Q: What does r2SCAN meta-GGA give for β-gallium oxide (C2/m)?
A: The large-polaron binding energy for holes is 340 meV and the large-polaron binding energy for electrons is 88 meV.

Q: What does r2SCAN meta-GGA give for 2H-molybdenum sulfide selenide (P6$_{3}$mc)?
A: The large-polaron binding energy for holes is 1 meV and the large-polaron binding energy for electrons is 1 meV.

Task: estimate the r2SCAN meta-GGA result for rock salt lead telluride.
Answer: large-polaron binding energy for holes 6 meV and large-polaron binding energy for electrons 7 meV

Task: estimate the r2SCAN meta-GGA result for insoluble anhydrite (calcium sulfate).
Answer: large-polaron binding energy for holes 489 meV and large-polaron binding energy for electrons 163 meV

Task: estimate the r2SCAN meta-GGA result for Al$_{5}$P$_{3}$Se$_{3}$ (Pmm2).
Answer: large-polaron binding energy for holes 44 meV and large-polaron binding energy for electrons 22 meV

Q: What does r2SCAN meta-GGA give for cadmium indium selenide (I$\bar{4}$2m)?
A: The large-polaron binding energy for holes is 23 meV and the large-polaron binding energy for electrons is 11 meV.

Q: What does r2SCAN meta-GGA give for ordered GeTe$_{0.75}$Se$_{0.25}$ (R3m)?
A: The large-polaron binding energy for holes is 2 meV and the large-polaron binding energy for electrons is 5 meV.

Q: What does r2SCAN meta-GGA give for Sr$_{2}$CaO$_{3}$ (strontium calcium oxide) (P$\bar{3}$m1)?
A: The large-polaron binding energy for holes is 262 meV and the large-polaron binding energy for electrons is 153 meV.

Task: estimate the r2SCAN meta-GGA result for Zn$_{3}$BeSe$_{4}$ (zinc beryllium selenide) (P$\bar{4}$3m).
Answer: large-polaron binding energy for holes 32 meV and large-polaron binding energy for electrons 15 meV

Q: What does r2SCAN meta-GGA give for ordered Hf$_{0.5}$Zr$_{0.5}$O$_{2}$ (P$\bar{1}$)?
A: The large-polaron binding energy for holes is 292 meV and the large-polaron binding energy for electrons is 234 meV.

Q: What does r2SCAN meta-GGA give for hexagonal InGaO$_{3}$ (P6$_{3}$/mmc)?
A: The large-polaron binding energy for holes is 238 meV and the large-polaron binding energy for electrons is 73 meV.

Task: estimate the r2SCAN meta-GGA result for Cu$_{2}$CdGeTeS$_{3}$ (Cm).
Answer: large-polaron binding energy for holes 13 meV and large-polaron binding energy for electrons 5 meV

Task: estimate the r2SCAN meta-GGA result for calcium dialuminate (C2/c).
Answer: large-polaron binding energy for holes 440 meV and large-polaron binding energy for electrons 162 meV

Q: What does r2SCAN meta-GGA give for orthorhombic indium vanadate?
A: The large-polaron binding energy for holes is 173 meV and the large-polaron binding energy for electrons is 268 meV.

Task: estimate the r2SCAN meta-GGA result for Cd4Te3Se (Pmm2).
Answer: large-polaron binding energy for holes 15 meV and large-polaron binding energy for electrons 7 meV

Task: estimate the r2SCAN meta-GGA result for zinc hexafluorotitanate (R$\bar{3}$).
Answer: large-polaron binding energy for holes 468 meV and large-polaron binding energy for electrons 851 meV

Q: What does r2SCAN meta-GGA give for GaAl4P5 (Imm2)?
A: The large-polaron binding energy for holes is 22 meV and the large-polaron binding energy for electrons is 15 meV.

Q: What does r2SCAN meta-GGA give for BaCuScTe$_{3}$ (barium copper scandium telluride) (Cmcm)?
A: The large-polaron binding energy for holes is 17 meV and the large-polaron binding energy for electrons is 22 meV.

Task: estimate the r2SCAN meta-GGA result for ordered Cd$_{0.25}$Zn$_{0.75}$Se (Amm2).
Answer: large-polaron binding energy for holes 24 meV and large-polaron binding energy for electrons 11 meV

Q: What does r2SCAN meta-GGA give for Ba$_{2}$ZnSbP (P2$_{1}$/m)?
A: The large-polaron binding energy for holes is 17 meV and the large-polaron binding energy for electrons is 22 meV.

Q: What does r2SCAN meta-GGA give for alpha-triphosphorus pentanitride (C2/c)?
A: The large-polaron binding energy for holes is 181 meV and the large-polaron binding energy for electrons is 197 meV.

Task: estimate the r2SCAN meta-GGA result for Sr2MgWO6 (I4/m).
Answer: large-polaron binding energy for holes 331 meV and large-polaron binding energy for electrons 243 meV

Task: estimate the r2SCAN meta-GGA result for Ag$_{2}$GeS$_{3}$ (Cmc2$_{1}$).
Answer: large-polaron binding energy for holes 27 meV and large-polaron binding energy for electrons 12 meV

Task: estimate the r2SCAN meta-GGA result for wurtzite gallium nitride.
Answer: large-polaron binding energy for holes 103 meV and large-polaron binding energy for electrons 40 meV

Q: What does r2SCAN meta-GGA give for half-Heusler TiRhSb?
A: The large-polaron binding energy for holes is 13 meV and the large-polaron binding energy for electrons is 11 meV.

Q: What does r2SCAN meta-GGA give for RhAsS (Pca2$_{1}$)?
A: The large-polaron binding energy for holes is 5 meV and the large-polaron binding energy for electrons is 5 meV.

Q: What does r2SCAN meta-GGA give for In2Si2O7 (C2/m)?
A: The large-polaron binding energy for holes is 463 meV and the large-polaron binding energy for electrons is 120 meV.

Task: estimate the r2SCAN meta-GGA result for wurtzite gallium phosphide (P6$_{3}$mc).
Answer: large-polaron binding energy for holes 11 meV and large-polaron binding energy for electrons 7 meV

Q: What does r2SCAN meta-GGA give for β-strontium cyanamide?
A: The large-polaron binding energy for holes is 180 meV and the large-polaron binding energy for electrons is 125 meV.

Q: What does r2SCAN meta-GGA give for PbSbO$_{2}$I (Cmcm)?
A: The large-polaron binding energy for holes is 90 meV and the large-polaron binding energy for electrons is 52 meV.

Task: estimate the r2SCAN meta-GGA result for ordered Mg$_{0.5}$Cd$_{0.5}$Te (P3m1).
Answer: large-polaron binding energy for holes 26 meV and large-polaron binding energy for electrons 11 meV